trigonal KCsGeF$_6$ in P3m1 was studied in DFT (PBEsol), where its mean clamped-ion dielectric constant equals 2.099, its static refractive index n(0) averaged over directions equals 1.449 and its double refraction (n$_e$ − n$_o$) equals -0.020.
Within r²SCAN+D3(BJ), a 2D slab of rhombohedral ordered InTe$_{0.5}$Se$_{0.5}$ in R3m (1L) (remark: doubtful) is found to have a CBM depth below vacuum of 4.02 eV.